CdMg<sub>3</sub>O<sub>4</sub> (space group P3m1) was studied in AM05, where its cell volume per atom equals 13.3 Å³ per atom.